We ran LDA on the (11-20) surface of BaInTeO6 in P312 (8.2 Å film) (remark: doubtful: it includes the strain energy of another functional's geometry) and found that its surface formation energy is 1.11 J/m².
When the (110) surface of Sc4RhGa3 in P4/mmm (7.0 Å film) is calculated with HSEsol (remark: doubtful: it includes the strain energy of another functional's geometry), the surface formation energy is 1.50 J/m².
When Al2CuNi(11-20) in R3m (6.8 Å thick) is calculated with SOGGA (remark: doubtful: it includes the strain energy of another functional's geometry), the surface formation energy is 1.63 J/m².
We ran HISS on Al5Ni2Co2Ru(11-20) in Cm (8.1 Å thick) (remark: doubtful: it includes the strain energy of another functional's geometry) and found that its surface formation energy is 2.10 J/m².
We ran HSE06 on AlFe3Y2(10-10) in P6_3/mmc (8.9 Å thick) (remark: doubtful: it includes the strain energy of another functional's geometry) and found that its surface formation energy is 1.02 J/m².
When Ni2CoTe2(010) in Ibam (5.2 Å thick) is calculated with r2SCAN, the surface formation energy is 0.38 J/m².
When Al4PtCa(110) in Cmcm (4.0 Å thick) is calculated with HSE06 (remark: doubtful: it includes the strain energy of another functional's geometry), the surface formation energy is 1.31 J/m².
When the (110) surface of NaAuC2 in P4/mmm (7.9 Å film) is calculated with PBEsol+D3 (remark: doubtful: it includes the strain energy of another functional's geometry), the surface formation energy is 0.43 J/m².
We ran PBEsol on WO2(110) in Fm-3m (13.8 Å thick) and found that its surface formation energy is 0.88 J/m².
We ran r2SCAN on the (100) surface of Ir2CoNi in I-4m2 (5.4 Å film) (remark: doubtful: the reference from which the result counts may be unsound) and found that its surface formation energy is 2.52 J/m².
When Bi3Sn2Au4(010) in C2/m (4.2 Å thick) is calculated with r2SCAN, the surface formation energy is 0.38 J/m².
We ran LDA on 2H-CuYO2(11-20) (3.5 Å thick) (remark: doubtful: it includes the strain energy of another functional's geometry) and found that its surface formation energy is 0.99 J/m².
When In5NP2As2(010) in Cm (8.2 Å thick) is calculated with SevenNet-l3i5 (machine-learned potential), the surface formation energy is 0.48 J/m².
We ran PET-OMat-S (machine-learned potential) on ordered In0.2Ga0.8As0.2Sb0.8(11-20) in R3m (4.3 Å thick) and found that its surface formation energy is 0.33 J/m².
We ran rigid-ion Morse (force field) on SnSr2O4(110) in Cmce (10.4 Å thick) and found that its surface formation energy is 1.43 J/m².
When CoMn5(10-10) in P-62m (3.7 Å thick) is calculated with MEAM (force field), the surface formation energy is 1.67 J/m².
When the (010) surface of FeSb2 in Pnnm (9.6 Å film) is calculated with r2SCAN+rVV10 (remark: doubtful: it includes the strain energy of another functional's geometry), the surface formation energy is 0.97 J/m².
We ran HSE06 on CdKAs(100) in P4/nmm (9.0 Å thick) and found that its surface formation energy is 0.41 J/m².
We ran EAM (force field) on PdPt2(110) in I4/mmm (5.9 Å thick) and found that its surface formation energy is 2.07 J/m².
When SnGaZr4C2(11-20) in P-6m2 (6.6 Å thick) is calculated with PET-OMAD-S (machine-learned potential), the surface formation energy is 1.99 J/m².
When MnTi4Se8(001) in F-43m (15.5 Å thick) is calculated with PBEsol, the surface formation energy is 0.27 J/m².
When ordered ZnS0.4Se0.2Te0.4(11-20) in R3m (4.0 Å thick) is calculated with N12 (remark: doubtful: it includes the strain energy of another functional's geometry), the surface formation energy is 0.11 J/m².
When Zn2SrGe2(100) in P4/nmm (6.5 Å thick) is calculated with PBEsol, the surface formation energy is 0.86 J/m².
When CrVTaC2(11-20) in R3m (5.9 Å thick) is calculated with PET-OMat-S (machine-learned potential), the surface formation energy is 2.96 J/m².
We ran PET-OMat-S (machine-learned potential) on HfMnSb2(10-10) in P-3m1 (3.4 Å thick) and found that its surface formation energy is 0.93 J/m².
When In3Pd2Mg2(100) in C2/m (9.1 Å thick) is calculated with PBEsol, the surface formation energy is 0.99 J/m².
When ordered Cs0.6Rb0.4I(100) in C2/m (15.3 Å thick) is calculated with LDA (remark: doubtful: it includes the strain energy of another functional's geometry), the surface formation energy is 0.26 J/m².
We ran r2SCAN on AlCuW(0001) in P3_112 (10.6 Å thick) and found that its surface formation energy is 1.78 J/m².
When the (010) surface of YB2C in Pbam (3.4 Å film) is calculated with HSE06 (remark: doubtful: it includes the strain energy of another functional's geometry), the surface formation energy is 2.59 J/m².
When Au2Pd2V(110) in I4/mmm (7.8 Å thick) is calculated with LDA (remark: doubtful: it includes the strain energy of another functional's geometry), the surface formation energy is 1.90 J/m².
When ordered In0.5Al0.5P0.5Sb0.5(11-20) in P3m1 (4.2 Å thick) is calculated with r2SCAN, the surface formation energy is 0.50 J/m².
When Ta2BaO6(110) in C2/m (14.3 Å thick) is calculated with PBEsol, the surface formation energy is 0.66 J/m².